First-principles data

With WC, we obtain for BaHBrCl (space group Pm, no. 6) (remark: doubtful: it includes the strain energy of another functional's geometry) an energy of mixing from BaHBr2 and BaHCl2 in the P2/m structure of 11.94 meV/atom.